First-principles data

- FeCo2Pt5Ni2 (P4/mmm), (110) slab, 3.8 Å thick film: EAM (force field) surface energy 2.64 J m⁻²
- Co2Ge3O8 (C2/m), (100) slab, 9.5 Å thick film: PET-OMat-S (machine-learned potential) surface energy 0.47 J m⁻²
- TaNbMoP3 (Cm), (010) slab, 6.5 Å thick film: AM05 mean density of states in a window of roughly ±0.2 eV centred on E_F 0.746 states/eV per atom
- Y2Pd2Cu3 (C2/m), (001) slab, 11.8 Å thick film: DFT-r2SCAN surface energy 1.39 J m⁻²
- Ir4Rh5 (I4/mmm): MS1 mean density of states in a window of roughly ±0.2 eV centred on E_F 0.961 states/eV per atom
- MgSiO3 post-perovskite, Mn_Si, site fraction 1/6: DFT-r2SCAN total magnetic moment per cell 2.999 μ_B, maximum spin magnetic moment on a single atom 2.788 μ_B
- Hf2WTiO8 (Imm2), (100) slab, 10.0 Å thick film: DFT-PBEsol net magnetization 0.16 μ_B/atom
- Mn4AlSnC2 (P-6m2), (11-20) slab, 7.3 Å thick film: DFT-PBEsol (remark: not the ground state) net magnetization 0.98 μ_B/atom
- Na2Li2CaBi2 (R-3m), Sn_Bi, site fraction 1/8: DFT-r2SCAN substitution energy 1.33 eV
- CsRbSn2O3 (R-3m): CAM-B3LYP calculated widest gap in the density of states around E_F 4.947 eV, calculated HOMO-LUMO gap 4.947 eV
- PdP2S6 (C2): rVV10 formation enthalpy -0.28 eV atom⁻¹
- thortveitite (Sc2Si2O7) (C2/m), K substituting for Sc, 1 in 6: DFT-PBEsol total magnetic moment per cell 1.999 μ_B, maximum spin magnetic moment on a single atom 0.226 μ_B